DFT results

## Mo2TiCrN4 (space group Imma)
BEEF-vdW results
remark: doubtful: it includes the strain energy of another functional's geometry
formation energy: -0.54 eV/atom

## HgCa$_{4}$Te$_{4}$S (space group Immm)
PET-MAD-S 1.6 (machine-learned potential) results
formation energy: -1.59 eV/atom

## Ni$_{3}$PdCo$_{3}$Fe$_{7}$ (space group P4mm)
PET-OMat-S (machine-learned potential) results
formation energy: -0.01 eV/atom

## yttrium orthoniobate (YNbO$_{4}$) (space group P$\bar{4}$m2)
r²SCAN results
formation energy: -3.27 eV/atom